Computed values

HfGe (Cmcm), (110) surface, 10.4 Å film by r2SCAN+D3(BJ)+SOC (remark: doubtful: it includes the strain energy of another functional's geometry) => E_surf 2.51 J m-2
AgPdSc₂(110) surface (P4/mmm), film 9.4 angstroms in thickness by PET-MAD-S 1.6 (machine-learned potential) => E_surf 1.26 J m-2
LaRu2Ge2 (I4/mmm), (100) surface, 6.4 Å film by r2SCAN+SOC => E_surf 1.91 J m-2
AgRbO₂(100) surface (C2/c), film 16.3 angstroms in thickness by GGA-PBEsol => E_surf 0.43 J m-2
Ti₂HfC₂(112̄0) surface (R3̄m), film 7.9 angstroms in thickness by SOGGA (remark: doubtful: it includes the strain energy of another functional's geometry) => E_surf 3.11 J m-2
Mg8Au3Sn2 (Cmmm), (110) surface, 7.6 Å film by N12-SX (remark: doubtful: it includes the strain energy of another functional's geometry) => E_surf 0.67 J m-2
neptunium(100) surface (P4/nmm), film 11.4 angstroms in thickness by PET-OMat-S (machine-learned potential) => E_surf 1.50 J m-2
GaPtBa(100) surface (P4/nmm), film 11.6 angstroms in thickness by r2SCAN+SOC (remark: doubtful: it includes the strain energy of another functional's geometry) => E_surf 0.68 J m-2
InAuCa(100) surface (Pnma), film 7.3 angstroms in thickness by HSE (remark: doubtful: it includes the strain energy of another functional's geometry) => E_surf 0.89 J m-2
AuPd₃Cr(001) surface (C2/c), film 4.5 angstroms in thickness by MACE-MPA-0 (machine-learned potential) (remark: not the ground state) => E_surf 1.22 J m-2
La₂CaTe₃(101̄0) surface (P3̄m1), film 11.7 angstroms in thickness by r2SCAN+SOC => E_surf 0.98 J m-2
Rh₂TaHf₃(110) surface (P4/mmm), film 6.9 angstroms in thickness by r²SCAN => E_surf 2.03 J m-2
InAg₃(101̄0) surface (P6₃/mmc), film 10.2 angstroms in thickness by PBEsol+D3(BJ) (remark: doubtful: it includes the strain energy of another functional's geometry) => E_surf 1.44 J m-2
AlNi₇(100) surface (I4/mmm), film 8.7 angstroms in thickness by GGA-PBEsol => E_surf 2.63 J m-2
RuTiZr₂N₄(010) surface (P2₁/m), film 6.4 angstroms in thickness by HSE (remark: doubtful: it includes the strain energy of another functional's geometry) => E_surf 2.46 J m-2
Zn₂Ag₂Ba(100) surface (I4/mmm), film 4.7 angstroms in thickness by PET-MAD-S 1.6 (machine-learned potential) => E_surf 0.67 J m-2